compound, system, method, remark, energy relative to AbC AcA stacking [meV per unit cell]
antiparallel bilayer of H-WTe2 on SnS2 in AbC BaB stacking, "anion positions in capital letters, lowest plane first, strained to remove the lattice mismatch", HSE06-D3(BJ) on r2SCAN+rVV10 geometries, "not checked against measurements; rough, as the gap is nearly or fully closed; sensitive to the layer spacing, which this method didn't relax", 40.99